We ran hybrid DFT (HSE06) on Bi7In8P in F-43m (remark: doubtful: it includes the strain energy of another functional's geometry) and found that its enthalpy of mixing ΔH_mix from the F-43m end members InP and InBi is 36.95 meV atom⁻¹.